According to DFT-r2SCAN, the (0001) surface of Hg3Nb13N12 (space group P-6m2) has a work function of 4.5 eV.

According to r2SCAN+D4, LiPt2 (space group P-3m1) has a magnetization M of 0.0 Bohr magnetons per atom.

At the a search for hops corrected in HSE06 (with a learned potential, which alone relaxed some or all structures) level, ZnAl3GeN5 (space group P1) (ion: Cu, by: interstitial, directions: 1) shows a HSE06 migration barrier of interstitial Cu along the lowest-energy path of 1.82 eV.

At the r2SCAN+U level, V3O5 (space group P-1) shows a formation energy per atom of -2.5 eV per atom. As measured, V3O5 (P2/c) has a formation enthalpy of -1933 kJ/mol, or -2.5043 eV/atom (298 K).

According to DFT-PBEsol, Sc5Ta2N5 (space group I4/mmm) (compare: mixture) has a PBEsol equilibrium volume of 12.52 Å³/atom and an E_form at the PBEsol level of -1.655 eV per atom.

At the r2SCAN+rVV10 level, Ag2TeCl6 (space group R-3) shows a ρ of 4.11 g cm⁻³, a decomposition energy (negative if stable) of 21 meV/atom and an energy of cohesion of 2.58 eV per atom.

According to DFT-r2SCAN, CaGa2N2 (space group R-3m) has a magnetization M of 0.0 Bohr magnetons per atom.

At the r2SCANh level, Pt31SnS32 (space group Imm2) shows a volume of 19 Å³/atom.

According to DFT-r2SCAN, the (111) surface of MgPd2Ga (space group Fm-3m) has an E_surf of 1.4 J m-2.

According to the study of doping limits (r2SCAN, against HSE06's band edges), NiPt2P6 (space group Pbca) has a p-type doping limit above the VBM of -0.43 eV and an n-type doping limit (E_CBM − E_F) of -2.41 eV.

At the DFT-HSE06 level, TlY2BiO7 (space group C2) shows a calculated direct band gap of 2.34 eV.

According to r2SCAN+rVV10, Ga2HfS4 (space group P3m1) has a modulus of elasticity in shear of 22 GPa and an E of 55 GPa.

At the DFT-r2SCAN level, the (110) face of Pd5Tl3 (space group Pbcm) shows an E_surf of 0.9 J m-2.

At the r2SCAN+rVV10 level, the (001) surface of ZnIn2SiP4 (space group I-4) shows an E_surf of 1.1 J m-2.

At the DFT-r2SCAN level, Lu7Pt16Cu8Be (space group P4/mmm) shows a lowest Γ-point optical vibrational wavenumber of 58 cm^-1 and a highest Γ-point phonon frequency without LO–TO splitting of 194 cm^-1.

At the r2SCAN+rVV10 level, defect chalcopyrite CdAl2Se4 (space group I-4) shows a ρ of 4.48 g cm⁻³, a decomposition energy (negative if stable) of -21 meV/atom and an energy of cohesion of 3.76 eV per atom. Measurements on CdAl2Se4 (I-4) find a density of 4.54 g/cm³ (tetragonal, chalcopyrite type, calculated from X-ray cell).

At the DFT-r2SCAN level, the (102) face of CuZn2AlSe4 (space group I-42m) shows an E_surf of 0.5 J m-2.

At the DFT-r2SCAN level, ScMg7 (space group Fm-3m) (without spin polarization) shows a formation energy per atom of 0.0 eV per atom.

At the DFT-HSE06 level, rock-salt MgSe (space group Fm-3m) (carriers: both) shows a HSE06 conduction-band effective mass in the light-mass direction of 0.29 m₀, an effective mass m* of electrons along the axis of largest mass from the HSE06 hybrid functional of 0.29 m₀, an assured DOS mass m_d* for electrons from HSE06 of 0.62 m₀, a HSE06 conduction-band complexity factor of 3.1, an assured electron Fermi-surface complexity factor N_v*K* at the HSE06 level of 3.1 and a HSE06 minimum direct CB1–CB2 splitting near the CBM of 2.1 eV.

At the DFT-r2SCAN level, Na2Si25C24H15I (space group P1) shows a modulus of elasticity in shear of 35 GPa and an E of 87 GPa.

At the r2SCAN+rVV10 level, PmCdF5 (space group P-1) shows a ρ of 6.62 g cm⁻³ and a decomposition energy (negative if stable) of 14 meV/atom.

At the DFT-r2SCAN level, Lu3HfV4O12 (space group Pm) shows a formation energy per atom of -3.2 eV per atom.

According to DFT-HSE06, Ac3SbAsN (space group P21/c) has a calculated direct band gap of 0.76 eV.

According to DFT-r2SCAN, MgZn7O8 (space group Cm) has a ρ of 5.36 g cm⁻³, a decomposition energy (negative if stable) of 12 meV/atom and an energy of cohesion of 3.96 eV per atom.